| Formula | Space group | System | Method | Remark | Result |
|---|---|---|---|---|---|
| rocksalt tantalum(III) nitride | - | - | DFT (PBE) | without LO-TO splitting | highest optical phonon frequency at Γ 385 cm⁻¹ |
| HfWO4 | Pmn21 | at 2 GPa | DFT (PBE) | - | density of states within about 0.4 eV of the Fermi energy 0.336 states/eV per atom |
| wurtzite CdS | P63mc | +2% biaxial strain in the (0001) plane | DFT (PBEsol) | - | lowest zone-center optical phonon frequency (negative if imaginary) 43.70 cm⁻¹ |
| W$_2$SbP$_2$ | No. 194 | - | SevenNet-l3i5 (machine-learned potential) | doubtful: it includes the strain energy of another functional's geometry | E$_{form}$ 0.05 eV/atom |
| PbLa$_2$TiO$_6$ | No. 148 | - | SevenNet-l3i5 (machine-learned potential) | - | compression modulus 87 GPa |
| ordered Co$_2$Hf$_{0.5}$Zr$_{0.5}$Si$_2$ | No. 65 | - | DFT (PBEsol) | - | longest Hf–X distance (X = first-shell neighbor) 3.019 Å |
| Ga2NP | Cm | +1% uniaxial strain along [100] | PET-OMat-S (machine-learned potential) | - | E(ε) − E(0) 0.833 meV per atom; tension-positive uniaxial stress 1.684 GPa |
| AgAu$_3$Se$_2$ | No. 166 | - | r2SCAN meta-GGA | - | E$_{form}$ 0.07 eV/atom |